Simulation summary

formula & symmetry & system & method & result \\
\hline
LaIr2Ga2 & I4/mmm, No. 139 & point defect La_Ga[0], 25-atom supercell & r2SCAN+SOC & electronic DOS in a window of about ±0.4 eV centered on the Fermi energy 0.405 states/eV per atom \\
SrRh6As4 & P-6m2 & neutral C interstitial, 33-atom cell, from the pure elements & DFT (PBEsol) & formation enthalpy 3.47 eV \\